With DFT-PBE, we obtain for Tb3Nb2B10 [P6/mmm] (NSP calculation) a bulk modulus of 207 GPa.